Computed values

| compound | symmetry | functional | result | experimental value |
|---|---|---|---|---|
| V2O5 | Pnma | r2SCAN+U+rVV10 | computed bandgap 1.84 eV | V2O5 (Pmmn): band gap 2.34 eV |
| intermetallic MgHfZn<sub>2</sub> | P3m1 | DFT-r2SCAN | average volume per atom 17.2 Å³/atom | - |
| Y<sub>3</sub>NiO<sub>6</sub> (yttrium nickel oxide) | Pnnm | r2SCAN+U | enthalpy of formation -2.96 eV/atom | - |
| wurtzite-derived BeCN<sub>2</sub> | - | DFT-r2SCAN | calculated density 3.32 g/cm3; atomisation energy per atom 5.72 eV/atom | - |